First-principles data

We ran r2SCAN on the point defect Zn_Ga⁰ in MgAg3ZnGa [P21/m] (36-atom simulation cell) and found that its average outward movement of the atoms coordinating the defect site is -0.022 angstrom and its largest atomic shift in the host crystal is 0.048 angstrom.
When Hf2NbCN2 [I4mm] is calculated with PBEsol, the formation enthalpy is -1.40 eV/atom.
When VMoS2TeSe [Pm] is calculated with vdW-DF-cx (remark: doubtful: it includes the strain energy of another functional's geometry), the mixing enthalpy with respect to R3m VMoS2Te2 and R3m VMoS2Se2 is -3.834 meV/atom.
We ran LDA on the point defect V_Na⁰ (site 2 of 2) in Na3InCl6 [P-31c] (40-site supercell, all Δμ = 0 relative to the elemental phases) (remark: doubtful: it includes the strain energy of another functional's geometry) and found that its formation energy is 5.14 eV.
When YGaGe [P3m1] is calculated with LDA, the DOS near E_F (about ±0.4 eV) is 0.207 states/eV per atom.
We ran r2SCAN on the point defect V_S⁰ (site 4 of 5) in a sheet of ordered W0.6Mo0.4S2 (30-site supercell, all Δμ = 0 relative to the elemental phases) and found that its formation energy is 3.18 eV.
When Bi substituting for Te in HgZnTe2 [I-42d] (1 in 16) is calculated with HSE06, the energy of substitution is 1.85 eV.
When HfGe2SiO8 [Immm] is calculated with LDA, the harmonic average of the effective mass of holes over crystal directions is 1.557 m0.